DFT results

1. orthorhombic GeSi3 (Fmm2, No. 42), +1% biaxial strain parallel to (100): DFT (PBE) maximum distance from Ge to its first-shell neighbors 2.473 Å, ε⊥ (normal to the (100) plane) -0.422 %
2. SnGeN2 (Ima2), -0.75% biaxial strain in the (001) plane: r2SCAN meta-GGA maximum distance from Ge to its first-shell neighbors 1.900 Å, ε⊥ (normal to the (001) plane) 0.309 %